Computed values

Task: estimate the DFT-PBEsol result for a neutral Ge vacancy in Rb2GeCl4Br2 [I4/mmm] (36-atom supercell).
Answer: net μ_spin per cell 4 Bohr magnetons and largest atomic spin magnetic moment 0.724 Bohr magnetons

Q: What does DFT-r2SCAN give for W incorporated on the Si sublattice in 3C-silicon carbide (1-in-27 replacement) (remark: doubtful: the moment doesn't fit the electron count, so bands are partly filled on this k-mesh)?
A: The net μ_spin per cell is 1.846 Bohr magnetons and the largest atomic spin magnetic moment is 0.870 Bohr magnetons.

Q: What does DFT-PBEsol give for Nb incorporated on the Si sublattice in silicon ditelluride [C2/c] (1-in-12 replacement)?
A: The net μ_spin per cell is 0.967 Bohr magnetons and the largest atomic spin magnetic moment is 0.846 Bohr magnetons.

Task: estimate the DFT-PBEsol result for Se incorporated on the Br sublattice (next to 1 Li) in SnLiBr3 [P-1] (1-in-18 replacement) (remark: doubtful: it relaxed to a cell whose proportions differ from the given one's by over 8%).
Answer: net μ_spin per cell 1 Bohr magnetons and largest atomic spin magnetic moment 0.222 Bohr magnetons

Q: What does DFT-r2SCAN give for Sn substituting for Ga in FeRhCoGa [F-43m] (1 in 8)?
A: The net μ_spin per cell is 41 Bohr magnetons and the largest atomic spin magnetic moment is 3.257 Bohr magnetons.

Q: What does r2SCAN+D3(BJ) give for a neutral Al vacancy (next to 3 As and 1 P) in Al3In2PAs4 [R3m] (40-atom supercell) (remark: doubtful: the moment doesn't fit the electron count, so bands are partly filled on this k-mesh)?
A: The net μ_spin per cell is 1.136 Bohr magnetons and the largest atomic spin magnetic moment is 0.405 Bohr magnetons.

Task: estimate the DFT-r2SCAN result for Au incorporated on the Cd sublattice (site 2 of 2) in Al3InCd2O8 [Cm] (1-in-4 replacement).
Answer: net μ_spin per cell 1 Bohr magnetons and largest atomic spin magnetic moment 0.319 Bohr magnetons

Task: estimate the DFT-PBEsol result for La substituting for Sr (10-fold site) in Sr3AlO4F [I4/mcm] (1 in 12) (remark: doubtful: the moment doesn't fit the electron count, so bands are partly filled on this k-mesh).
Answer: net μ_spin per cell 0.625 Bohr magnetons and largest atomic spin magnetic moment 0.206 Bohr magnetons

Task: estimate the AM05 result for Mn incorporated on the Ag sublattice in Ag2KRbTe2 [P-3m1] (1-in-8 replacement) (remark: doubtful: the moment doesn't fit the electron count, so bands are partly filled on this k-mesh).
Answer: net μ_spin per cell 4.272 Bohr magnetons and largest atomic spin magnetic moment 3.970 Bohr magnetons

Q: What does mTASK give for Cu substituting for Ca in CaSnO3 [R-3] (1 in 8)?
A: The net μ_spin per cell is 1 Bohr magnetons and the largest atomic spin magnetic moment is 0.660 Bohr magnetons.

Q: What does DFT (LDA) give for P substituting for O (site 3 of 6) in Bi2S3O12 [C2/c] (1 in 24)?
A: The net μ_spin per cell is 1 Bohr magnetons and the largest atomic spin magnetic moment is 0.743 Bohr magnetons.

Task: estimate the DFT (LDA) result for the neutral Li self-interstitial in TiMgLi2O4 [I-4m2] (40-atom supercell) (remark: doubtful).
Answer: net μ_spin per cell 0.029 Bohr magnetons and largest atomic spin magnetic moment 0.006 Bohr magnetons

Task: estimate the DFT-PBEsol result for Cu incorporated on the Ca sublattice in scheelite-type calcium molybdate (1-in-4 replacement).
Answer: net μ_spin per cell 1 Bohr magnetons and largest atomic spin magnetic moment 0.587 Bohr magnetons

Task: estimate the LAK result for Pb incorporated on the Bi sublattice (site 2 of 2) in Bi2O2ClBr [P4mm] (1-in-8 replacement).
Answer: net μ_spin per cell 1 Bohr magnetons and largest atomic spin magnetic moment 0.209 Bohr magnetons

Q: What does DFT-r2SCAN give for Ag incorporated on the Ti sublattice in D019 trititanium aluminide (1-in-18 replacement) (remark: doubtful)?
A: The net μ_spin per cell is 0.006 Bohr magnetons and the largest atomic spin magnetic moment is 0.003 Bohr magnetons.

Q: What does vdW-DF-C09 give for S incorporated on the Cl sublattice (site 2 of 3) in BiYCl6 [C2] (1-in-24 replacement)?
A: The net μ_spin per cell is 1 Bohr magnetons and the largest atomic spin magnetic moment is 0.819 Bohr magnetons.

Task: estimate the TASK result for P incorporated on the O sublattice in calcium oxide [P63/mmc] (1-in-16 replacement).
Answer: net μ_spin per cell 1 Bohr magnetons and largest atomic spin magnetic moment 0.315 Bohr magnetons

Task: estimate the r2SCAN+D3(BJ)-ATM result for Zn incorporated on the Al sublattice (site 2 of 2) in Al4BaO7 [C2/c] (1-in-8 replacement).
Answer: net μ_spin per cell 1 Bohr magnetons and largest atomic spin magnetic moment 0.216 Bohr magnetons

Task: estimate the DFT-r2SCAN result for Mn incorporated on the Hf sublattice in orthorhombic strontium hafnate [Pnma] (1-in-8 replacement).
Answer: net μ_spin per cell 3 Bohr magnetons and largest atomic spin magnetic moment 2.671 Bohr magnetons

Q: What does DFT-PBEsol give for Cu incorporated on the Zn sublattice in LN-type zinc metatitanate (1-in-8 replacement)?
A: The net μ_spin per cell is 1 Bohr magnetons and the largest atomic spin magnetic moment is 0.591 Bohr magnetons.

Q: What does DFT-r2SCAN give for Si incorporated on the Li sublattice in cation-ordered rock-salt lithium orthoniobate (1-in-12 replacement)?
A: The net μ_spin per cell is 1 Bohr magnetons and the largest atomic spin magnetic moment is 0.328 Bohr magnetons.

Q: What does DFT-r2SCAN give for Bi incorporated on the Hf sublattice in HfLa2CaO6 [R3] (1-in-4 replacement)?
A: The net μ_spin per cell is 1 Bohr magnetons and the largest atomic spin magnetic moment is 0.167 Bohr magnetons.

Q: What does rVV10 give for a neutral Cl vacancy in tetragonal antiperovskite Li2HOCl (40-atom supercell)?
A: The net μ_spin per cell is 1 Bohr magnetons and the largest atomic spin magnetic moment is 0.018 Bohr magnetons.

Q: What does DFT-r2SCAN give for As incorporated on the O sublattice (3-fold site) in orthorhombic lanthanum indate (1-in-24 replacement)?
A: The net μ_spin per cell is 1 Bohr magnetons and the largest atomic spin magnetic moment is 0.416 Bohr magnetons.

Q: What does DFT-r2SCAN give for Cd substituting for Mg in EuMg2H6 [P4/mmm] (1 in 8)?
A: The net μ_spin per cell is 28 Bohr magnetons and the largest atomic spin magnetic moment is 6.774 Bohr magnetons.

Task: estimate the r2SCAN+D4 result for a neutral Te-on-Cl antisite in SbTeCl [P3m1] (27-atom cell).
Answer: net μ_spin per cell 0.993 Bohr magnetons and largest atomic spin magnetic moment 0.240 Bohr magnetons

Q: What does r2SCAN+rVV10 give for Re incorporated on the Al sublattice (4-fold site) in theta-alumina (4.17% Re doping)?
A: The net μ_spin per cell is 2 Bohr magnetons and the largest atomic spin magnetic moment is 1.071 Bohr magnetons.

Task: estimate the DFT-r2SCAN result for Cu incorporated on the Cd sublattice (next to 4 Se) in Cd2Mg2Se3Te [Cm] (1-in-8 replacement) (remark: doubtful: the moment doesn't fit the electron count, so bands are partly filled on this k-mesh).
Answer: net μ_spin per cell 0.831 Bohr magnetons and largest atomic spin magnetic moment 0.294 Bohr magnetons

Q: What does BEEF-vdW give for Ba substituting for Gd in GdVO4 [I41/amd] (1 in 6) (remark: doubtful)?
A: The net μ_spin per cell is 34.49 Bohr magnetons and the largest atomic spin magnetic moment is 6.760 Bohr magnetons.

Q: What does DFT-PBEsol give for Pb incorporated on the In sublattice (site 2 of 2) in Al4In2N5As [P3m1] (1-in-8 replacement) (remark: doubtful)?
A: The net μ_spin per cell is 0.125 Bohr magnetons and the largest atomic spin magnetic moment is 0.041 Bohr magnetons.

Q: What does DFT-PBEsol give for a neutral interstitial H atom in Ga2RaSiSe6 [P1] (30-atom supercell)?
A: The net μ_spin per cell is 1 Bohr magnetons and the largest atomic spin magnetic moment is 0.273 Bohr magnetons.

Task: estimate the DFT-HSE06 result for neutral Al on the P site in Al3Ga3N4P2 [P-4m2] (48-atom supercell) (remark: doubtful).
Answer: net μ_spin per cell 0.000 Bohr magnetons